First-principles data

ωB97X-D3(BJ) run on gaseous PH⁻, doublet, anion of: phosphorus monohydride finished: r(P-H) = 1.437 Å